Calculated properties

| formula | space group | case | theory | result |
|---|---|---|---|---|
| Ti2TaC2Si | #186 | (0001)-plane biaxial strain: +1.5% | GGA-PBE | near-Fermi-level density of states (DOS, window half-width ≈ 0.4 eV) 0.340 states/eV per atom; half-trace of the in-plane stress tensor (compression negative) 4.545 GPa |
| Ti2WFe9 | #160 | - | GGA-PBE | V/N 12.4 Å^3/atom |